DFT results

With r2SCAN+rVV10, we obtain for LiCaAs(102) (Pnma) a surface energy per unit area of 0.96 J m-2.
Calculations on the (110) surface of IrSbTe (P213) with DFT (r2SCAN) yield a surface energy per unit area of 1.36 J m-2.
With DFT (r2SCAN), we obtain for the (110) surface of Cr3MnAl2 (P4mm) a surface energy per unit area of 1.69 J m-2.
With DFT (r2SCAN), we obtain for the (11-1) surface of Na5AgO4 (C2/m) a surface energy per unit area of 0.48 J m-2.